First-principles data

cyclo[CCHCH(O)CH$_{2}$CH$_{2}$CH]* on W(110) by rev-vdW-DF2 => shortest O–W bond length between adsorbate and surface 2.07 Å, shortest C–W bond length between adsorbate and surface 2.15 Å, shortest H–W bond length between adsorbate and surface 1.97 Å, internal O-C bond length of the adsorbate 1.47 Å, maximum C–C bond distance in the adsorbate 1.54 Å, internal C-H bond length of the adsorbate 1.17 Å